Calculated properties

Compound & Space group & System & Theory & Remark & Result \\
\hline
Sc$_{3}$Cu$_{4}$Ge$_{4}$ & Immm, orthorhombic & - & r2SCAN meta-GGA & - & elastic shear modulus 72 GPa; E 180 GPa \\
Mn5Si3-type Zr5Si3 & P63/mcm & (0001) surface & DFT (PBEsol) & - & surface energy 2.01 J m-2 \\
(100) Ge$_{11}$SiN$_{16}$ surface & Pm, monoclinic & - & r2SCAN meta-GGA & may be polar & surface energy 2.04 J m-2 \\
In3Te2Se2 & R-3m & - & DFT (PBEsol) & - & bulk modulus 35 GPa \\
Ca$_{2}$Eu$_{2}$In$_{2}$N & I4$_{1}$/amd, tetragonal & point defect V$_{\mathrm{N}}^{×}$ & r2SCAN meta-GGA & - & vacancy-induced change in total magnetic moment 1.29 μ_B \\
AlVO$_{4}$ & C2/m, monoclinic & - & r²SCAN+U & - & formation energy from the elements -2.78 eV per atom \\
(212) TiZnAl$_{2}$ surface & P4/mmm, tetragonal & - & r2SCAN meta-GGA & - & surface energy 1.80 J m-2 \\
(0001) Th$_{5}$C$_{4}$ surface & R-3m, rhombohedral & - & r2SCAN meta-GGA & - & surface energy 0.72 J m-2 \\
(211) cubic SrFeO$_{3}$ surface & - & - & r2SCAN meta-GGA & - & surface energy 1.12 J m-2 \\
Ti$_{5}$VC$_{4}$ & C2/m, monoclinic & point defect Vac$_{\mathrm{C}}^{×}$ & r²SCAN with the RPA's correction & - & RPA-corrected E$_{vac}$ (most electronegative element) 1.00 eV \\
TmHfN2 & P4/mmm & (001) surface & r2SCAN meta-GGA & - & surface energy 1.51 J m-2 \\
(110) BiPtSe surface & P2$_{1}$3, cubic & - & r2SCAN meta-GGA & - & surface energy 0.61 J m-2 \\
(11-20) Zr$_{6}$PtSb$_{2}$ surface & P-62m, hexagonal & - & r2SCAN meta-GGA & - & surface energy 1.64 J m-2 \\
Cd8Zn7BeTe12Se4 & P1 & - & HSEsol & - & computed energy gap 1.78 eV \\
Sc$_{3}$ReO & Pm-3m, cubic & - & r2SCAN meta-GGA & - & formation energy from the elements -1.28 eV per atom \\
(112) LaNi$_{2}$Si$_{2}$ surface & I4/mmm, tetragonal & - & r2SCAN meta-GGA & on (112), O next to La and Ni, H to Si & r²SCAN co-adsorption energy of adjacent H$_{2}$O fragments -1.55 eV \\
Er$_{3}$GaS$_{6}$ & Cmc2$_{1}$, orthorhombic & - & r2SCAN meta-GGA & 4f moments left out & net magnetic moment μ 0.00 μB per atom \\
Zr$_{2}$Zn & I4/mmm, tetragonal & - & r2SCAN meta-GGA & - & bulk modulus 103 GPa \\
η-Hf$_{4}$Zn$_{2}$N & - & - & r²SCAN+rVV10 & - & ρ$_{calc}$ 12.46 g/cm³; energy relative to the most stable decomposition products 36 meV per atom; cohesion energy 5.75 eV per atom; Fermi-level density of states 0.67 per eV per atom \\
Ca$_{2}$Pd$_{2}$Ge & Fdd2, orthorhombic & point defect V$_{\mathrm{Ca}}^{×}$ & r2SCAN meta-GGA & - & vacancy-induced change in total magnetic moment 0.00 μ_B \\
Y$_{2}$Si$_{2}$O$_{7}$ & P2$_{1}$/m, monoclinic & - & HSE06 hybrid DFT & - & net magnetic moment μ 0.00 μB per atom \\
SrGa2Te2Se2 & Cccm & (011) surface & r²SCAN+rVV10 & - & ionisation energy 5.91 eV \\
(100) Pd$_{4}$Pt$_{5}$Al$_{4}$ surface & I4/m, tetragonal & slab: large & r2SCAN meta-GGA & - & fluorine adsorption energy calculated with the r²SCAN functional -1.058 eV \\
LiCu2 & Fd-3m & (111) surface & RPBE & relaxed again to a volume 8% larger than its try's & H adsorption energy (RPBE) -0.10 eV; ΔE$_{ads}$(OH) at the RPBE level -0.81 eV; RPBE adsorption energy difference ΔE_H − ΔE_OH 0.71 eV \\
(210) TiCuSi surface & Pnma, orthorhombic & - & r2SCAN meta-GGA & on (210), N next to Ti, H to Cu, Si and Ti & r²SCAN co-adsorption energy of adjacent NH$_{3}$ fragments -0.73 eV \\
MgNi4O6 & Cmcm & (025) surface & r2SCAN meta-GGA & - & surface energy 1.35 J m-2 \\
Ta$_{4}$Nb$_{3}$V & P4/mmm, tetragonal & - & r2SCAN meta-GGA & - & ρ$_{calc}$ 12.43 g/cm³; energy relative to the most stable decomposition products 39 meV per atom; cohesion energy 6.97 eV per atom; Fermi-level density of states 1.04 per eV per atom \\
Th$_{4}$Pd$_{15}$Tl & P4/mmm, tetragonal & - & r2SCAN meta-GGA & - & mean atomic volume 18.1 Å³ per atom \\
(311) Si$_{3}$As$_{4}$ surface & P-43m, cubic & - & r2SCAN meta-GGA & may be polar & surface energy 0.86 J m-2 \\
SrSc$_{2}$Te$_{4}$ & Pnma, orthorhombic & - & r²SCAN+rVV10 & - & mean atomic volume 30.6 Å³ per atom \\
Al$_{7}$W$_{12}$TcO$_{48}$ & P1, triclinic & - & r2SCAN meta-GGA & the magnetic order is undecided & maximum on-site magnetic moment 1.13 μ_B; magnetic polarization J 0.02 T; magnetic energy difference ΔE = E$_{other}$ − E$_{FM}$ (lowest-energy other order) 0.0 meV per magnetic atom \\
CsTaWO6 & Imma & (112) surface & r2SCAN meta-GGA & perhaps lowered by a distortion & surface energy 1.06 J m-2 \\